DFT results

[DFT-LDA] monoclinic ordered HgS0.25Se0.75 (space group Cm) (remark: doubtful: it includes the strain energy of another functional's geometry): formation energy = -0.18 eV atom⁻¹
[MACE-MPA-0 (machine-learned potential)] Ag2Hf2NbPO10 (space group C2): formation energy = -2.53 eV atom⁻¹
[DFT (PBEsol)] triclinic ordered Si0.5Ge0.5O2 (space group P1): formation energy = -2.24 eV atom⁻¹
[r2SCAN+rVV10+SOC] Hf4NbMoC6 (space group C2/m): formation energy = -0.90 eV atom⁻¹
[vdW-DF3-opt1] Mg2CuIn (space group Cmmm): formation energy = -0.01 eV atom⁻¹
[hybrid DFT (HSE06)] Sr3Sc4O9 (space group R-3m): formation energy = -3.35 eV atom⁻¹
[PBEsol+D3(BJ)+SOC] triclinic ordered Al0.5Ga0.5PTe3Se (space group P1) (remark: doubtful: it includes the strain energy of another functional's geometry): formation energy = 0.04 eV atom⁻¹
[SCAN] Ni2B (space group P63/mmc): formation energy = -0.08 eV atom⁻¹ [lab value: Ni2B (tetragonal, I4/mcm): formation enthalpy = -63.8 kJ/mol (298 K)]
[r2SCAN+D3(BJ)] LiMgP (space group R-3m): formation energy = -0.91 eV atom⁻¹
[hybrid DFT (HSE06)] rhombohedral Sr2ScBiO6 (space group R-3): formation energy = -2.48 eV atom⁻¹
[DFT (PBEsol)] hexagonal Cd3AlB8 (space group P6/mmm): formation energy = 0.34 eV atom⁻¹
[r2SCAN+SOC] W4Ru (space group I4/m): formation energy = 0.14 eV atom⁻¹
[PET-OMAD-S (machine-learned potential)] tetragonal ordered Hf0.75Zr0.25H2 (space group I4/mmm): formation energy = -0.60 eV atom⁻¹
[DFT (PBEsol)] V3Re (space group P4/mmm): formation energy = -0.25 eV atom⁻¹
[rev-vdW-DF2] VPd2Au (space group P4/mmm): formation energy = -0.22 eV atom⁻¹
[SCAN] cubic ZrGe (space group F-43m): formation energy = 0.19 eV atom⁻¹
[SCAN+rVV10] trigonal LiAlSe2 (space group P-3m1): formation energy = -1.18 eV atom⁻¹
[MACE-MPA-0 (machine-learned potential)] Ba2SrLu4O9 (space group R3): formation energy = -3.44 eV atom⁻¹
[DFT (r2SCAN)] In7Sn3 (space group C2/m): formation energy = 0.07 eV atom⁻¹
[r2SCAN-L] CaZn2Cu4 (space group I4/mmm) (remark: doubtful: it includes the strain energy of another functional's geometry): formation energy = -0.13 eV atom⁻¹
[DFT (r2SCAN)] HgAsP (space group R3m): formation energy = 0.04 eV atom⁻¹
[GAM] cubic In4As3Bi (space group P-43m): formation energy = -0.03 eV atom⁻¹
[hybrid DFT (HSE06)] TiSn2 (space group I4/mcm): formation energy = -0.22 eV atom⁻¹
[r2SCAN+D3(BJ)] monoclinic Ag2CS3 (space group P2_1/m): formation energy = 0.05 eV atom⁻¹
[DFT (r2SCAN)] trigonal TiSnSeTe3 (space group P3m1) (remark: doubtful: it includes the strain energy of another functional's geometry): formation energy = -0.36 eV atom⁻¹
[DFT (r2SCAN)] monoclinic Cu2CdSiSe2Te2 (space group C2): formation energy = -0.34 eV atom⁻¹
[DFT (r2SCAN)] Co5Al4Ge (space group P4/mmm): formation energy = -0.43 eV atom⁻¹
[r2SCAN+D4] rhombohedral Sr3Bi2O4Te2 (space group R-3m) (remark: doubtful: it includes the strain energy of another functional's geometry): formation energy = -1.81 eV atom⁻¹
[DFT-LDA] tetragonal Al4AsSe3 (space group I4/mmm): formation energy = -0.49 eV atom⁻¹
[r2SCAN+SOC] tetragonal Zr4TiZn (space group P4/mmm): formation energy = -0.05 eV atom⁻¹
[MACE-MPA-0 (machine-learned potential)] tetragonal Ni2AgZn (space group P4/mmm) (remark: doubtful: it relaxed to a cell whose proportions differ from the given one's by over 8%): formation energy = 0.01 eV atom⁻¹
[vdW-DF-C09] hexagonal Zr3NiPdCuAl3 (space group P-6): formation energy = -0.62 eV atom⁻¹